{"formula": "BiSb3Se6", "sg": "Pm", "xc": "HSE06+D3(BJ)", "ΔH_f [eV per atom]": -0.3}
{"formula": "TaNb3N4O4", "sg": "Cm", "xc": "HSE", "remark": "doubtful: it includes the strain energy of another functional's geometry", "alloy formation enthalpy from the C2/m parent compounds TaNO and NbNO [meV per atom]": 5.103}
{"formula": "TiV3C2N2", "sg": "I4/mmm", "xc": "PET-MAD-S 1.6 (machine-learned potential)", "remark": "without LO-TO splitting", "highest-frequency Γ mode without LO–TO splitting [cm-1]": 591}
{"formula": "Ga5PAs4", "sg": "I-4m2", "xc": "PET-MAD-S 1.6 (machine-learned potential)", "mean atomic volume [Å^3/atom]": 22}
{"formula": "MgGeTeO6", "sg": "P312", "xc": "r²SCAN+D3(BJ)", "remark": "doubtful: it includes the strain energy of another functional's geometry", "ΔH_f [eV per atom]": -1.9}
{"formula": "antiperovskite Y3SnC", "xc": "GGA-PBEsol", "remark": "without LO-TO splitting", "highest-frequency Γ mode without LO–TO splitting [cm-1]": 427}
{"formula": "HfW2TiO8", "sg": "Imm2", "xc": "LAK", "remark": "doubtful: it includes the strain energy of another functional's geometry", "ΔH_f [eV per atom]": -2.8}
{"formula": "TiPtAuAg", "sg": "I-4m2", "xc": "SG4", "ΔH_f [eV per atom]": -0.4}
{"formula": "Cu2TlAlS4", "sg": "I-42m", "xc": "r²SCAN", "remark": "doubtful", "lattice thermal conductivity κ_L along c at 300 K [W m⁻¹ K⁻¹]": 4.605}
{"formula": "Ga2AlNAs2", "sg": "Cm", "xc": "GGA-PBEsol", "frequency of the lowest Γ-point optical mode (negative values denote imaginary frequencies) [cm-1]": 77.19}
{"formula": "Fe2Co", "sg": "P-3m1", "case": "(0001) biaxial strain, ε = -1.5%", "xc": "r²SCAN", "total magnetic moment per atom [μ_B/atom]": 2.4}
{"formula": "Mg3Sc4Ti", "sg": "P4/mmm", "xc": "r²SCAN", "mass per unit volume [g/cc]": 2.745, "average nearest-neighbor distance [angstrom]": 3.123, "lattice constant a [angstrom]": 3.227, "c-axis length [angstrom]": 17.46, "average distance from the Ti site to its 12 nearest neighbors [angstrom]": 3.086}